Computed values

Formula & Symmetry & Case & Theory & Computed band gap [eV] \\
\hline
orthorhombic GaAl$_2$B$_2$N$_5$ & Imm2, orthorhombic & (010) face, film thickness 14.3 Å & HSE06 hybrid DFT & 3.12 \\
orthorhombic Co$_6$GaAl$_5$ & Cmmm, orthorhombic & (010) face, film thickness 6.0 Å & r²SCAN+rVV10 & 0.00 \\
Pt2Cu & Pnma & (001) surface, 16.2 Å film & r2SCAN meta-GGA & 0.00 \\
tetragonal Pt$_3$Ni$_5$ & P4/mmm, tetragonal & (110) face, film thickness 3.8 Å & HSE06 hybrid DFT & 0.00 \\
monoclinic Pb$_2$GeBr$_6$ & C2/m, monoclinic & - & HSE06 hybrid DFT & 2.77 \\
monoclinic Mo$_3$IrPt$_2$ & P2/m, monoclinic & - & HSE06 hybrid DFT & 0.00 \\
Pt$_5$In & - & (010) film, ~12 Å thick, outermost Pt replaced by Ni & HISS & 0.00 \\
orthorhombic LuNi & Pnma, orthorhombic & (010) face, film thickness 8.0 Å & GGA-PBEsol & 0.00 \\
orthorhombic Ta$_3$Nb$_5$N$_6$ & Amm2, orthorhombic & - & HSE06 hybrid DFT & 0.00 \\
Ir & - & (0001) film, approximately 13 Å thick & TASK & 0.00 \\
rhombohedral Sc$_4$HfN$_4$ & R$\bar{3}$m, rhombohedral & (10$\bar{1}$1) face, film thickness 8.2 Å & HSE03 & 0.00 \\
orthorhombic Ba$_3$Pb$_5$ & Cmcm, orthorhombic & - & HSE06 hybrid DFT & 0.00 \\
HfMnIrRh & F-43m & (110) surface, 4.4 Å film & PBEsol+SOC & 0.00 \\
tetragonal FeCoPtNi & I$\bar{4}$m2, tetragonal & (100) face, film thickness 3.7 Å & HISS & 0.00 \\
triclinic AgC$_2$S$_2$O$_6$F$_6$ & P$\bar{1}$, triclinic & sheet, 2-layer-thick film & HSE06+D3(BJ) & 0.00 \\
tetragonal Co$_2$Pt$_2$NiAl & P4mm, tetragonal & (110) face, film thickness 3.8 Å & DFT-LDA & 0.00 \\
monoclinic Pb$_2$SO$_4$F$_2$ & C2/c, monoclinic & - & GGA-PBEsol & 3.64 \\
hexagonal MgPtSn & P$\bar{6}$2m, hexagonal & (10$\bar{1}$0) face, film thickness 4.3 Å & HSE06 hybrid DFT & 0.00 \\
tetragonal Cs$_2$NbSeCl$_5$ & I4mm, tetragonal & (100) face, film thickness 3.6 Å & GGA-PBEsol & 1.83 \\
monoclinic Au$_4$Ag & C2/m, monoclinic & - & r2SCAN meta-GGA & 0.00 \\
trigonal Ca$_6$Sn$_2$O & P$\bar{3}$m1, trigonal & (10$\bar{1}$1) face, film thickness 12.3 Å & HISS & 0.00 \\
Li2CN2 & I4/mmm & (100) surface, 3.7 Å film & LAK & 3.81 \\
BaSr2FeSn2O9 & P-3m1 & - & GGA-PBEsol & 0.00 \\
monoclinic Hf$_2$Zr$_2$Nb$_3$N$_7$ & C2/m, monoclinic & - & GGA-PBEsol & 0.00 \\